crystal & symmetry & method & result \\
\hline
TiNa$_2$RbF$_6$ & #58 & r2SCAN+U & Ti magnetic moment 0.73 μB \\
EuPb$_3$Cl$_8$ & #166 & r2SCAN+rVV10 & Eu magnetic moment 6.82 μB \\
InPtPd$_{14}$ & #38 & r²SCAN & Pt magnetic moment 0.28 μB \\
Co$_6$Fe$_5$Mn & #71 & r²SCAN & Mn magnetic moment 3.39 μB \\